First-principles data

As substituting for one Zr atom at a depth of 4.6 Å in Si-terminated ZrSi$_{2}$(021), c shortest, b longest axis (c < a < b)
functional: r²SCAN+rVV10 on rescaled rev-vdW-DF2 geometries
remark: the same calculation in rev-vdW-DF2 missed its lab check on pure metals; metastable, as a structure with a displaced host atom lies lower
substitution energy of As for Zr (As referenced to gas-phase AsH$_{3}$ minus 3/2 H$_{2}$, Zr to solid Zr): 3.97 eV

diamond (111) face with all top-layer carbon atoms singly terminated by hydrogen, band of the antisymmetric N-C stretch of CH3 bonded to N (mixed with the rock of CH3 bonded to N; 3 modes per cell) at the reacting site after the step C-H* + Hf(NMe2)4 → C-Hf(NMe2)3* + HNMe2, in-plane cell area of 0.9 nm²
functional: r²SCAN+rVV10
remark: the product may have lower forms
lowest harmonic frequency in the band: 1154 cm^-1
position of the band's highest-lying mode in the harmonic approximation: 1159 cm^-1